Crystal	Symmetry	Case	Theory	Near-Fermi-level density of states (DOS, window half-width ≈ 0.4 eV) [states/eV per atom]
ordered Ta0.375Nb0.625N	Pm, no. 6	substitutional Pb on the Nb site (site 5 of 5), 10% Pb substitution	WC	0.225